Computed values

With HSE06 on r2SCAN+rVV10 geometries, we obtain for (Ca, Ti) co-doped layered hexagonal AlN with 25% Ca and 25% Ti on the cation sites, layers held flat (0 GPa, Al24Ca12Ti12N48 quasirandom supercell, single configuration) (remark: not checked against measurements) a highest filled level relative to the wurtzite phase's (aligned at the anions) of 0.45 eV and a lowest empty level relative to the wurtzite phase's (aligned at the anions) of -0.46 eV.
With LDA, we obtain for the anatase phase of TiO2 ((100) film at +0.5% biaxial strain, space group Imma, the ideal anatase cell's axes) (remark: the same calculation in PBEsol on the r2SCAN+rVV10 structure missed its lab check) an optical permittivity along a of 6.95, an optical permittivity along b of 6.84 and an optical permittivity along c of 6.29.
Calculations on an O atom (bonded to 3 Zn; 2.51 Å from the defect) at an O vacancy (charge +2; the missing O was bonded to 1 Ga and 3 Zn; nearest metals Ga at 2.1 Å, Zn at 2.2 Å, Zn at 2.4 Å, Zn at 3.1 Å and Zn at 3.1 Å) in amorphous Ga-Zn-O with Ga:Zn = 1:2 with HSE06 on r2SCAN geometries (remark: such values missed their lab check; a learned potential made the glass) yield a quadrupole coupling C_Q of ¹⁷O of 4.79 MHz.
Calculations on Al2Ti (Cmmm, no. 65) (r2SCAN-relaxed structure, a < c < b) with r²SCAN yield a ballistic conductance per area (across the (111) plane) of 0.418 ×10¹⁵ S/m².
With binary-encounter-Bethe (BEB) theory on Hartree-Fock orbitals with an ωB97M-V threshold, we obtain for gaseous AlMe(SiH3) (name: methyl(silyl)aluminium) (remark: not checked against measurements) a peak total electron-impact ionization cross section of 11.5 Å² and an electron energy at the peak of the ionization cross section of 56 eV.
With harmonic transition-state theory on rev-vdW-DF2, we obtain for CH3CH2CH2CH2(ads) → CH3CH2CH2CH(ads) + H(ads) on the Mo(110) surface (remark: this method missed its lab check on barriers) a log10 of the forward rate constant in s⁻¹ (200 °C) of 8.3, a log10 of the forward rate constant in s⁻¹ (300 °C) of 9.2, a log10 of the forward rate constant in s⁻¹ (400 °C) of 9.8 and a log10 of the backward rate constant in s⁻¹ (300 °C, per site at unit coverages) of 4.7.
Calculations on non-polar orthorhombic (Pbcn) Hf0.5Zr0.5O2 (clamped to the polar phase's (001) plane at -1% biaxial strain, in its own lowest orientation, one quasi-random Hf16Zr16O64 cell) with GGA-PBEsol (remark: not checked against measurements) yield a shortest edge of the pseudocubic cell of 4.984 Å, a middle edge of the pseudocubic cell of 5.190 Å and a longest edge of the pseudocubic cell of 5.667 Å.
Calculations on the gas-phase reaction Hdmap → CH3NCH2CH(CH3)OH + CH3 (Hdmap: 1-dimethylamino-2-propanol) with CCSD(T)//PBE0-D3(BJ) (remark: not checked against measurements) yield a reaction enthalpy at 298 K of 325.3 kJ/mol.
Calculations on a C atom (in C2H6AlO; bonded to 2 H, C and Al) of the adsorbed product of the step O-AlEt2* + H2O → O-AlEt(OH)* + C2H6 (earlier: AlEt3 monomer binds at O-H and loses Et as C2H6) on hydroxylated α-Al2O3(0001), with 15.3 bridging OH per nm² (coverage 0.73 per nm²) with PBEsol ΔSCF on r2SCAN+rVV10 geometries (remark: its lab check passed, but had no case like this; the product may have lower forms) yield a core-level C 1s binding energy (from the vacuum level of the adsorbate-free surface, calibrated to one measured line) of 287.99 eV.
Calculations on the gas-phase ion-pair formation e⁻ + Si(OH)3 → Si(OH)2⁺ + OH⁻ + e⁻ with PBE0-D3(BJ)//ωB97X-D3(BJ) (remark: not checked against measurements) yield a thermochemical threshold energy at 0 K of 10.80 eV.
Calculations on CH3CHCH2 adsorbed on the Ir (211) facet with detailed balance with unit sticking on optB88-vdW//rev-vdW-DF2 (remark: the same calculation in rev-vdW-DF2 missed its lab check on binding energies) yield a log10 of the desorption rate constant in s⁻¹ (200 °C) of -3.0, a log10 of the desorption rate constant in s⁻¹ (300 °C) of 0.5 and a log10 of the desorption rate constant in s⁻¹ (400 °C) of 2.9.
With r2SCAN ΔSCF, we obtain for a substitutional As atom neighboring a substitutional Se atom in silicon (charge +1, atom: Se with 3 Si at 2.39 Å, part of the defect) (remark: such values missed their lab check, which had only other elements; one k-point can split like atoms by about 0.3 eV) an initial-state part of the Se 3d shift (relative to Se on Si's site at charge 0) of -0.19 eV.
With rev-vdW-DF2, we obtain for a substitutional Ga impurity at a lattice site 4.5 Å beneath the (111) surface of Pd (remark: this method missed its lab check on pure metals) a substitution energy (Ga taken from gaseous GaH3 minus 3/2 H2, Pd returned to solid Pd) of -3.57 eV.
With r²SCAN, we obtain for a Zn atom (bonded to 5 O; to 4 O without the defect; 3.83 Å from the defect) at an O vacancy holding two H (charge 0; as two H on metals; the missing O was bonded to 3 In and 1 Zn; nearest metals In at 2.1 Å, In at 2.3 Å, Zn at 2.3 Å, In at 2.4 Å and Zn at 2.9 Å) in glassy InGaZnO4 (remark: not checked against measurements; a learned potential made the glass; includes a lasting rearrangement of the glass; with the core hole its sign may differ) an initial-state Zn 1s binding-energy shift (relative to its element's mean in the defect-free film) of 0.01 eV and an initial-state Zn 1s binding-energy shift (relative to the same atom without the defect) of -0.44 eV.
With RPBE//r2SCAN+rVV10, we obtain for an inhibitor layer of bis(dimethylamino)dimethylsilane (bound by SiMe2(NMe2)2 + H* → SiC4H12N* + C2H7N) on model Ru native oxide: disordered RuO2 overlayer on Ru(0001), 3.8 OH per nm² (1.57 nm² periodic slab model) (remark: r2SCAN+rVV10 missed its lab check on layers' densities and losses; its electronic state is in doubt; one patch of a glass that a learned potential made) a saturation coverage (until sites run out or further molecules gain over 1.3 eV less than the first) of 1.9 molecules per nm².
Calculations on Cl in place of one Ti atom 0.2 Å below the Si/Ti-terminated Ti5Si3(0001) surface (Cl relaxes off the site) with r2SCAN+rVV10 on rescaled rev-vdW-DF2 geometries (remark: the same calculation in rev-vdW-DF2 missed its lab check on pure metals; the slab may have a lower magnetic state) yield a substitution energy (Cl taken from gaseous HCl minus ½ H2, Ti returned to solid Ti) of -0.62 eV.
With PBEsol + Boltzmann transport with a constant mean free path, we obtain for WCoP (Pnma) (r2SCAN structure, axes b < a < c) (remark: the same calculation in r2SCAN missed its lab check; the mean Hall coefficient's sign depends on the scattering that is assumed; so anisotropic that a polycrystal's value can lie far from the mean) an ordinary weak-field Hall coefficient at 295 K (negative if electron-like) (field along a) of 1.42 ×10⁻¹⁰ m³/C, an ordinary weak-field Hall coefficient at 295 K (negative if electron-like) (field along b) of -2.81 ×10⁻¹⁰ m³/C, an ordinary weak-field Hall coefficient at 295 K (negative if electron-like) (field along c) of -0.982 ×10⁻¹⁰ m³/C and an ordinary weak-field Hall coefficient at 295 K (negative if electron-like) (averaged over directions) of -0.790 ×10⁻¹⁰ m³/C.
With r2SCAN+rVV10, we obtain for adsorbed C2H6 on amorphous SiO2 at an OH coverage of 4.1 groups per nm² (non-dissociative adsorption, θ = 0.69 nm⁻²) (remark: one small patch, and a learned potential made the glass; the surface is metastable, as it has a lower form) a net Bader charge on the adsorbate of 0.01 e and a vacuum level shift on adsorption of -0.02 eV.
With B2GP-PLYP-D3(BJ)//ωB97X-D3(BJ), we obtain for the gas-phase dissociative ionization e⁻ + HfCl(OMe)3 → HfCl(OMe)2⁺ + OCH3 + 2 e⁻ (remark: not checked against measurements) a thermochemical threshold energy at 0 K of 11.70 eV.
With PBEsol on HSE06 geometries, we obtain for an Al substitutional on Hf neighboring a N substitutional on O in monoclinic hafnium oxide (P21/c, no. 14) (charge +1, spin 1/2, on the O site with 3 Hf at a mean 2.08 Å, about C1 symmetry, nucleus: O with 1 Al at 1.87 Å and 2 Hf at 2.07 to 2.10 Å, 2.47 Å from the atom with the most spin) (remark: this charge is never the stable one) an isotropic ¹⁷O hyperfine coupling a of -18.9 MHz, an axial ¹⁷O hyperfine coupling b (A∥ = a + 2b) of -6.01 MHz, a quadrupole coupling eQVzz/h of ¹⁷O of -1.51 MHz and a net spin on the atom (in its Voronoi cell) of 0.039 electrons.
Calculations on BaZrO3 with the perovskite structure ((001) film at +2% biaxial strain, space group Fmmm, pseudocubic axes a ≤ b) with PBEsol on r2SCAN+rVV10 geometries (remark: not checked against measurements) yield a mean Born effective charge of Ba along a of 2.74 e, a mean Born effective charge of Ba along b of 2.72 e, a mean Born effective charge of Ba along c of 2.73 e, a mean Born effective charge of Zr along a of 6.00 e, a mean Born effective charge of Zr along b of 5.99 e and a mean Born effective charge of Zr along c of 6.33 e.
With r2SCAN+rVV10//rev-vdW-DF2, we obtain for the reaction MoH* + H* → Mo* + H2* on Si-terminated hexagonal MoSi2(10-11) (remark: the same calculation in rev-vdW-DF2 missed its lab check; probably too high; only an estimate, as no saddle converged; the top lies below the separated reactants or products) an activation barrier from the separately adsorbed reactants of 0.90 eV.
With optB88-vdW//rev-vdW-DF2, we obtain for an adlayer of NO on Si-terminated C54-TiSi2(111) (1.36 nm² cell) (remark: not checked against measurements; the surface itself rearranges; the program warned about an electronic state) a mean adsorption energy per adsorbate (negative if bound) (13.2 per nm²) of -1.99 eV.
Calculations on a free pair of neutral yttrium and iridium atoms (lowest state identified, negative values mean the iridium end is negative) with scalar-relativistic r2SCAN yield a dipole moment (1.4 Å apart) of -4.78 D, a dipole moment (1.5 Å apart) of -4.73 D, a dipole moment (1.6 Å apart) of -4.70 D, a dipole moment (1.8 Å apart) of -4.91 D and a dipole moment (2 Å apart) of -5.42 D.